Calculated properties

the gas-phase dissociative ionization e⁻ + RhCp(CO)(CNMe) → Rh(CO)(CNMe) + Cp⁺ + 2 e⁻, CNMe: methyl isocyanide / ωB97M-V//ωB97X-D3(BJ) (remark: not checked against measurements) / thermochemical threshold at 0 K 11.70 eV